Calculated properties

According to ωB97M-V//ωB97X-D3(BJ), the gas-phase dissociative ionization e⁻ + In(OH)(Me-amd)2 → In(OH)(Me-amd) + Me-amd⁺ (rearranged) + 2 e⁻ (Me-amd: N,N'-dimethylacetamidinato) (remark: not checked against measurements) has a 0 K thermochemical threshold energy of 11.48 eV.
At the r2SCAN with semicore states level, an O atom (bonded to 3 In and 1 Ga at 2.09 to 2.24 Å) in a-In–Ga–Zn–O with cation ratio In:Ga:Zn = 3:2:1 (defect-free, quenched sample 4) (remark: such values missed their lab check; a learned potential made the glass) shows a ¹⁷O C_Q of 2.60 MHz.
At the transition-state theory on r2SCAN+rVV10 with RPBE's prefactor level, a single Fe adatom at a close-packed step of fcc Co(100) (remark: this method missed its lab check on barriers; the prefactor is assumed, and may be tenfold off) shows an exchange rate per path for step descent at 25 °C of 31 s⁻¹, an exchange rate per path for step descent at 100 °C of 5100 s⁻¹, an exchange rate per path for step descent at 250 °C of 1.7e+06 s⁻¹ and an exchange rate per path for step descent at 400 °C of 4.2e+07 s⁻¹.
At the RPBE//r2SCAN+rVV10 level, the etch step *Al + *OH + HI(g) → *Al-I + H2O(g) (HI turning OH into H2O) on AlN(101̄0) surface with one OH on every surface Al atom and one H on every surface N atom (0.93 nm² cell) (remark: not checked against measurements; the surface is metastable, as it has a lower form) shows an overall reaction energy (isolated reactants to isolated products) of 0.15 eV and an energy of the separated products relative to the separated reactants for the best site found of 0.15 eV.